First-principles data

formula; space group; case; functional; remark; result
Zn3GaO4; I-42m, #121; neutral Ga antisite on the Zn site (site 2 of 2), 32-atom cell, from the pure elements; r2SCAN; -; energy of formation 1.39 eV
CsBaIrH6; F-43m, #216; neutral native Ba interstitial, 72-atom cell; PBEsol; -; "net spin magnetization integrated over the cell 2 Bohr magnetons; largest local magnetic moment (spin contribution) 0.061 Bohr magnetons"
VNi; P4/nmm, #129; -; r2SCAN+rVV10; -; electronic density of states near the Fermi level (within about 0.4 eV) 0.852 states/eV per atom
Ba4Pb2HfO8; I4/mmm, #139; -; PBEsol; -; average volume per atom 19.3 A^3/atom
Sc2GeSe; R-3m, #166; neutral Se vacancy defect, 28-atom cell, from the pure elements; PET-MAD-S 1.6 (machine-learned potential); -; energy of formation 4.43 eV
Ni3B; I-4; (110) surface, 11.8 Å film; r2SCAN; -; electronic density of states near the Fermi level (within about 0.2 eV) 0.756 states/eV per atom
AgZnInSe3; Cm, #8; (010) facet, 4.1 Å film; BEEF-vdW; doubtful: it includes the strain energy of another functional's geometry; surface energy per unit area 0.26 J/m2
Ti4Mo2Si5; C2/c; -; TM; -; electronic density of states near the Fermi level (within about 0.4 eV) 0.496 states/eV per atom